Compound	Space group	Case	Theory	Result
VTiSi₂	Cmmm, No. 65	-1.5% [001] uniaxial strain	r²SCAN	first-shell Si bond distance (max.) 2.849 Å; mean lateral strain ε_lat 0.548 %
SnSiO₄	Cmmm, No. 65	-	PBE	first-shell Si bond distance (max.) 1.881 Å
CoPt₄Pd₃Si₈	Pm, No. 6	+1.2% [100] uniaxial strain	r²SCAN	first-shell Si bond distance (max.) 2.822 Å; mean lateral strain ε_lat -0.400 %
orthorhombic TiNiSi	-	ε_biax = +3% in the (001) plane	PBEsol	first-shell Si bond distance (max.) 2.667 Å; lattice strain perpendicular to the (001) planes -1.983 %